DFT results

With B3LYP-D4/C-PCM, we obtain for the third transition state in the aqueous cleavage of the Ge-O bond of Ge(OH)3-OSiH3 (a cluster model of SiGe's oxide) by NH3 (3 further explicit waters, etchant at 1 mol/L, associative path; at this point: 2 H transfers) a Ge–O distance to the leaving group of 2.001 Å and a magnitude of the unstable-mode frequency of 557 cm-1. Calculations on the product-side complex on the gas-phase ligand-exchange pathway from NbF5 + Si2H6 to NbHF4 + SiH3SiH2F (singlet) with ωB97X-D3(BJ) yield a Nb–F separation for the bond that undergoes scission in the reaction of 2.36 Å, a Nb-F MBO (bond broken on reaction) of 0.18, a Si–H separation for the bond that undergoes scission in the reaction of 2.60 Å, a Si-H MBO (bond broken on reaction) of 0.00, a r_Nb–H (bond formed during the reaction) of 1.75 Å and a Mayer bond order of the new Nb–H bond made by the reaction of 0.93. With DFT (PBEsol), we obtain for O_i at the asymmetric 70° GB (10 -6 -4 1)/(8 -6 -2 -9), hcp Ru (site ranked 85 of 137 from the most stable by a learned potential, 0.99 solute atoms per nm²) (remark: not checked against measurements) an E_seg relative to the most stable site in bulk Ru (negative if bound) of -0.92 eV. With HSE06-D3(BJ)//r2SCAN+rVV10, we obtain for the reaction O-H* + HfCpCl3 → O-Hf(C5H5)Cl2* + HCl (HfCpCl3 = trichloro(cyclopentadienyl)hafnium) at a full inhibitor layer of acetic acid (bound by AcOH + OH* → C2H3O2* + H2O; 3.4 per nm²) on amorphous SiO2 film surface with an areal OH density of 4.1/nm² (1.45 nm² cell) (remark: not checked against measurements; an unconfirmed saddle; one patch of a glass that a learned potential made; the slab has a lower form) an apparent activation energy relative to the separated reactants of 0.76 eV, a barrier height measured from the adsorbed state of 1.75 eV and a ΔE_TS, inhibited minus uninhibited surface, each at its best site of 1.27 eV.